Calculated properties

| compound | space group | system | theory | remark | result |
|---|---|---|---|---|---|
| TiSbSe₄ | - | nanosheet | vdW-DF3-opt1 | - | N(E) within ~0.4 eV of EF 0.357 states/eV per atom |
| hexagonal Pt₂Si₃ | P6₃/mmc | substitutional rhodium on the platinum site, doped with 25% rhodium | HISS | - | N(E) within ~0.4 eV of EF 0.206 states/eV per atom |
| tetragonal Ga₂PdRhLa | P4/nmm | neutral palladium-on-rhodium antisite defect, 30-atom simulation cell | DFT (PBEsol) | - | N(E) within ~0.4 eV of EF 0.585 states/eV per atom |
| tetragonal In₅PdZr | P4/mmm | neutral indium interstitial, 28-atom simulation cell | HSE12s | - | N(E) within ~0.4 eV of EF 0.424 states/eV per atom |
| TaZrS4 | P2/m | Sb substituting for S (next to 2 Ta and 1 Zr), 1 in 16 | r2SCAN+D3(BJ) | doubtful: the average over energy may be far from the value at the Fermi level itself, and can even change the other way | N(E) within ~0.4 eV of EF 0.321 states/eV per atom |
| trigonal PtNbS₄ | P3̄m1 | substitutional chlorine on the sulfur site (next to 3 Nb), sublattice concentration 1/16 | optB88-vdW | - | N(E) within ~0.4 eV of EF 0.336 states/eV per atom |
| orthorhombic Sc₄SbTe₃ | Cmmm | neutral scandium interstitial, 32-atom simulation cell | DFT-LDA | - | N(E) within ~0.4 eV of EF 0.738 states/eV per atom |
| cubic Al | P4₁32 | - | DFT (r2SCAN) | doubtful | N(E) within ~0.4 eV of EF 0.364 states/eV per atom |
| CdI2-type PdTe₂ | - | substitutional selenium on the tellurium site, sublattice concentration 1/36 | vdW-DF3-opt1 | - | N(E) within ~0.4 eV of EF 0.499 states/eV per atom |
| BaIr2BP | I4mm | neutral P vacancy, 25-atom cell | hybrid DFT (HSE06) | - | N(E) within ~0.4 eV of EF 0.303 states/eV per atom |
| Zr4NbNi5Sn5 | R3m | Ge substituting for Sn (site 5 of 5), 1 in 15 | hybrid DFT (HSE06) | - | N(E) within ~0.4 eV of EF 0.209 states/eV per atom |
| monoclinic Zr₂Hf₃N₄ | C2/m | substitutional carbon on the nitrogen site (next to 5 Hf and 1 Zr), doped with 8.33% carbon | DFT (PBEsol) | - | N(E) within ~0.4 eV of EF 0.381 states/eV per atom |
| Mg2FeCo3 | R-3m | neutral Co-on-Fe antisite, 24-atom cell | DFT (PBEsol) | - | N(E) within ~0.4 eV of EF 1.086 states/eV per atom; degree of spin polarisation around EF -43.46 %; total spin magnetic moment of the cell 22.32 μB; highest spin magnetic moment among all atomic sites 2.241 μB |
| cubic BaFeO3 | Pm-3m | - | LDA+U | - | N(E) within ~0.4 eV of EF 0.473 states/eV per atom; degree of spin polarisation around EF 18.60 %; highest spin magnetic moment among all atomic sites 3.906 μB |
| cubic ZnCuScMg | F4̄3m | - | SOGGA | - | N(E) within ~0.4 eV of EF 0.510 states/eV per atom |
| monoclinic Mo₂WNbTe₈ | Pm | substitutional antimony on the tellurium site (site 7 of 8), sublattice concentration 1/32 | rVV10 | - | N(E) within ~0.4 eV of EF 0.410 states/eV per atom |
| Y4Ag | I4/m | neutral Y interstitial, 25-atom cell | hybrid DFT (HSE06) | - | N(E) within ~0.4 eV of EF 1.013 states/eV per atom |
| hexagonal Mo₂ZrN₃ | P6₃/mcm | substitutional boron on the nitrogen site, doped with 16.7% boron | HISS | doubtful: the cells may differ in a second way, such as a distortion that only some of them made, so their differences needn't come from the stated change | N(E) within ~0.4 eV of EF 0.114 states/eV per atom |
| orthorhombic CrNb₅ | Cmmm | neutral chromium monovacancy, 24-atom simulation cell | DFT (r2SCAN) | - | N(E) within ~0.4 eV of EF 1.172 states/eV per atom |
| orthorhombic Al₃Cu₃Ti₂ | Pmmm | substitutional indium on the aluminum site (site 2 of 3), sublattice concentration 1/12 | DFT (PBEsol) | - | N(E) within ~0.4 eV of EF 0.731 states/eV per atom |
| tetragonal RuV₅Si₂ | P4̄m2 | - | DFT (r2SCAN) | - | N(E) within ~0.4 eV of EF 0.552 states/eV per atom |
| orthorhombic Fe₂UB₆ | Immm | substitutional selenium on the boron site (3-fold site), sublattice concentration 1/18 | PBEsol+SOC | doubtful | N(E) within ~0.4 eV of EF 0.831 states/eV per atom; total spin magnetic moment of the cell 2.351 μB; highest spin magnetic moment among all atomic sites 0.745 μB; largest orbital moment magnitude on any atom 0.630 μB |
| rhombohedral ordered Sn₀.₅Ge₀.₅ | R3m | neutral germanium monovacancy (site 1 of 4), 32-atom simulation cell | DFT (r2SCAN) | - | N(E) within ~0.4 eV of EF 0.164 states/eV per atom |
| Co2HfCSi | Cmcm | - | hybrid DFT (HSE06) | - | N(E) within ~0.4 eV of EF 0.525 states/eV per atom |